Simulation summary

Crystal	Space group	Case	Functional	Remark	Defect–defect interaction energy (negative if attractive) [eV]
Ta5CdS12	P3	far pair	MACE-MPA-0 (machine-learned potential)	doubtful: it includes the strain energy of another functional's geometry	-0.232
triclinic Li₆Nb₂PO₆	P1, #1	near pair	SevenNet-l3i5 (machine-learned potential)	-	0.876
triclinic Cs₃Ca₃SeI₈	P1, #1	middle one of the dopant pairs	DFT-r2SCAN	doubtful: the reference from which the result counts may be unsound	-1.027
triclinic Ca₃Zr₃Te₃S₂O₁₆	P1, #1	near pair	vdW-DF3-opt1	doubtful: it includes the strain energy of another functional's geometry	0.212
orthorhombic GaAl₅GeBN₈	Fmm2, #42	far configuration	DFT-HSE06	doubtful: it includes the strain energy of another functional's geometry	-1.194
triclinic Sr₃Ag₃Zn₇Ga	P1̄, #2	middle one of the dopant pairs	r2SCAN+SOC	doubtful: it includes the strain energy of another functional's geometry	0.013
orthorhombic Bi₆O₃GeS₅	Cmme, #67	middle one of the dopant pairs	PET-OMat-S (machine-learned potential)	doubtful: it includes the strain energy of another functional's geometry	-0.056
monoclinic Ag₉Cu₉Al₁₆In₂	Cm, #8	near pair	PET-OMat-S (machine-learned potential)	-	-0.152
triclinic Ga₁₃Pb₂Al₁₀N₂₅	P1, #1	far configuration	PBEsol+D3	doubtful: it includes the strain energy of another functional's geometry	-0.224
triclinic Mg₁₁AuZn₂Ga₂	P1, #1	middle one of the dopant pairs	BEEF-vdW	doubtful: it includes the strain energy of another functional's geometry	-0.105
tetragonal Ta₄Ir₄Al₇Pb	I4/mmm, #139	middle one of the dopant pairs	HSEsol	doubtful: it includes the strain energy of another functional's geometry	-0.113
monoclinic Sr₄Pt₂Cu₆PbAs₇	C2, #5	near pair	DFT-PBEsol	doubtful: the cells may differ in a second way, such as a distortion that only some of them made, so their differences needn't come from the stated change	-0.098
monoclinic Fe₈Co₂Ni₅Pt	C2/m, #12	far configuration	MACE-MPA-0 (machine-learned potential)	doubtful: the cell, or its vacuum, may be too small for this result	-0.048
tetragonal Ta₂NbW₅Ge₂Si₁₄	P4mm, #99	far configuration	HSE03	doubtful: it includes the strain energy of another functional's geometry	-0.009
monoclinic Sr₂Ca₂La₄In₇Sn	Cm, #8	near pair	DFT-HSE06	doubtful: it includes the strain energy of another functional's geometry	0.062
triclinic Hf₈Zr₂C₇N	P1, #1	near pair	PET-MAD-S 1.6 (machine-learned potential)	-	0.059
Ga9TeSe5S3	P31m	close pair	DFT (LDA)	doubtful: it includes the strain energy of another functional's geometry	0.126
triclinic CdCu₅As₂S₆Se₂	P1, #1	near pair	DFT-HSE06	doubtful: it includes the strain energy of another functional's geometry	-0.093
monoclinic Ti₄In₉Hg	Pm, #6	middle one of the dopant pairs	DFT-r2SCAN	doubtful: the reference from which the result counts may be unsound	-0.004
Sr8Cu7Pd	Amm2	close pair	DFT-HSE06	doubtful: it includes the strain energy of another functional's geometry	0.222
monoclinic In₆Al₅GeP₁₀Sb₂	Cm, #8	far configuration	DFT (LDA)	doubtful: it includes the strain energy of another functional's geometry	0.165
triclinic Zn₂Si₃₃C₃₅	P1, #1	near pair	DFT-PBEsol	-	-0.572
Cu7IrAl8O16	C2/m	close pair	DFT-r2SCAN	doubtful: the reference from which the result counts may be unsound	-1.476
Ti4Ta4C7N	C2/m	close pair	DFT-r2SCAN	doubtful	0.128